First-principles data

CaAl2As2O7 (R32, #155), hole transport | r2SCAN with spin–orbit coupling (remark: The holes are so heavy that they may hop rather than move in bands, which the calculation assumes) | Seebeck coefficient at 600 K and a carrier concentration of 1e+18 cm⁻³ 868 μV/K | Seebeck coefficient at 600 K and a carrier concentration of 1e+19 cm⁻³ 670 μV/K | Seebeck coefficient at 600 K and a carrier concentration of 1e+20 cm⁻³ 471 μV/K | Seebeck coefficient at 600 K and a carrier concentration of 1e+21 cm⁻³ 272 μV/K
lead zirconate (Imma, #74), hole transport | HSE06 with spin–orbit coupling | Seebeck coefficient at 600 K and a carrier concentration of 1e+18 cm⁻³ 622 μV/K | Seebeck coefficient at 600 K and a carrier concentration of 1e+19 cm⁻³ 425 μV/K | Seebeck coefficient at 600 K and a carrier concentration of 1e+20 cm⁻³ 237 μV/K | Seebeck coefficient at 600 K and a carrier concentration of 1e+21 cm⁻³ 95 μV/K
HfRhBi (F-43m, #216), mobile electrons | HSE06 with spin–orbit coupling | Seebeck coefficient at 600 K and a carrier concentration of 1e+18 cm⁻³ -445 μV/K | Seebeck coefficient at 600 K and a carrier concentration of 1e+19 cm⁻³ -258 μV/K | Seebeck coefficient at 600 K and a carrier concentration of 1e+20 cm⁻³ -129 μV/K | Seebeck coefficient at 600 K and a carrier concentration of 1e+21 cm⁻³ -112 μV/K
Ca2Zr3O8 (C2/m, #12), mobile electrons | r2SCAN with spin–orbit coupling | Seebeck coefficient at 600 K and a carrier concentration of 1e+18 cm⁻³ -630 μV/K | Seebeck coefficient at 600 K and a carrier concentration of 1e+19 cm⁻³ -432 μV/K | Seebeck coefficient at 600 K and a carrier concentration of 1e+20 cm⁻³ -241 μV/K | Seebeck coefficient at 600 K and a carrier concentration of 1e+21 cm⁻³ -93 μV/K
Sr2Zn2As3 (C2/m), electrons | r2SCAN with spin–orbit coupling (remark: The undoped crystal's own electrons and holes change the coefficient by 10 μV/K or more up to 10¹⁹ per cm³ at 600 K and up to 10²⁰ at 900 K, and the second set's often at heavier doping and lower temperature too. Those values hang on the gap, and on giving electrons and holes the same relaxation time. r2SCAN usually makes a gap too narrow. HSE06 gives these bands a gap of 0.65 eV) | Seebeck coefficient at 600 K and a carrier concentration of 1e+18 cm⁻³ -116 μV/K | Seebeck coefficient at 600 K and a carrier concentration of 1e+19 cm⁻³ -300 μV/K | Seebeck coefficient at 600 K and a carrier concentration of 1e+20 cm⁻³ -153 μV/K | Seebeck coefficient at 600 K and a carrier concentration of 1e+21 cm⁻³ -21 μV/K
Pt3Ge (I4/mcm, #140), hole transport | HSE06 with spin–orbit coupling | Seebeck coefficient at 600 K and a carrier concentration of 1e+18 cm⁻³ 37 μV/K | Seebeck coefficient at 600 K and a carrier concentration of 1e+19 cm⁻³ 38 μV/K | Seebeck coefficient at 600 K and a carrier concentration of 1e+20 cm⁻³ 53 μV/K | Seebeck coefficient at 600 K and a carrier concentration of 1e+21 cm⁻³ 90 μV/K
C6H4Ag2N4 (P21/c), electrons | r2SCAN with spin–orbit coupling | Seebeck coefficient at 600 K and a carrier concentration of 1e+18 cm⁻³ -661 μV/K | Seebeck coefficient at 600 K and a carrier concentration of 1e+19 cm⁻³ -462 μV/K | Seebeck coefficient at 600 K and a carrier concentration of 1e+20 cm⁻³ -265 μV/K | Seebeck coefficient at 600 K and a carrier concentration of 1e+21 cm⁻³ -83 μV/K
TlBa2SbO6 (Fm-3m), holes | r2SCAN with spin–orbit coupling (remark: The undoped crystal's own electrons and holes change the coefficient by 10 μV/K or more up to 10¹⁹ per cm³ at 300 K, up to 10²⁰ at 600 K and up to 10²¹ at 900 K, and the second set's often at heavier doping and lower temperature too. Those values, of which some even have their sign reversed, hang on the gap, and on giving electrons and holes the same relaxation time. r2SCAN usually makes a gap too narrow. HSE06 gives these bands a gap of 1.10 eV) | Seebeck coefficient at 600 K and a carrier concentration of 1e+18 cm⁻³ -132 μV/K | Seebeck coefficient at 600 K and a carrier concentration of 1e+19 cm⁻³ -71 μV/K | Seebeck coefficient at 600 K and a carrier concentration of 1e+20 cm⁻³ 363 μV/K | Seebeck coefficient at 600 K and a carrier concentration of 1e+21 cm⁻³ 241 μV/K
Ca3SiO4Br2 (P-1, #2), mobile electrons | HSE06 with spin–orbit coupling | Seebeck coefficient at 600 K and a carrier concentration of 1e+18 cm⁻³ -461 μV/K | Seebeck coefficient at 600 K and a carrier concentration of 1e+19 cm⁻³ -266 μV/K | Seebeck coefficient at 600 K and a carrier concentration of 1e+20 cm⁻³ -106 μV/K
ThReB4 (Cmmm, #65), hole transport | HSE06 with spin–orbit coupling | Seebeck coefficient at 600 K and a carrier concentration of 1e+18 cm⁻³ -8 μV/K | Seebeck coefficient at 600 K and a carrier concentration of 1e+19 cm⁻³ -8 μV/K | Seebeck coefficient at 600 K and a carrier concentration of 1e+20 cm⁻³ -9 μV/K | Seebeck coefficient at 600 K and a carrier concentration of 1e+21 cm⁻³ -10 μV/K
2H-molybdenum diselenide (P6_3/mmc, #194), mobile electrons | HSE06 with spin–orbit coupling | Seebeck coefficient at 600 K and a carrier concentration of 1e+18 cm⁻³ -726 μV/K | Seebeck coefficient at 600 K and a carrier concentration of 1e+19 cm⁻³ -528 μV/K | Seebeck coefficient at 600 K and a carrier concentration of 1e+20 cm⁻³ -332 μV/K | Seebeck coefficient at 600 K and a carrier concentration of 1e+21 cm⁻³ -149 μV/K
Ba3ZrSn2O9 (P-3m1, #164), hole transport | HSE06 with spin–orbit coupling | Seebeck coefficient at 600 K and a carrier concentration of 1e+18 cm⁻³ 797 μV/K | Seebeck coefficient at 600 K and a carrier concentration of 1e+19 cm⁻³ 599 μV/K | Seebeck coefficient at 600 K and a carrier concentration of 1e+20 cm⁻³ 401 μV/K | Seebeck coefficient at 600 K and a carrier concentration of 1e+21 cm⁻³ 203 μV/K